DFT results

Y5Ru4Ni(101) slab [#123], 6.6 Å thick layer / DFT-HSE06 (remark: doubtful: it includes the strain energy of another functional's geometry) / γ_surf 1.93 J m⁻²